DFT results

cubic cesium hexafluoroaluminate | r2SCAN | total magnetic moment per atom 0.00 μB per atom
tetragonal TiScGe in No. 139 | r2SCAN | total magnetic moment per atom 0.54 μB per atom
2H-silver aluminate | PBE | total magnetic moment per atom 0.00 μB per atom
tetragonal PtGd2BaO5 in No. 127 | PBE | total magnetic moment per atom 0.00 μB per atom